Simulation summary

In4AlN2As3 (space group R3m)
functional: PET-OMAD-S (machine-learned potential)
remark: without LO-TO splitting
maximum zone-center phonon frequency (no LO-TO splitting): 521 1/cm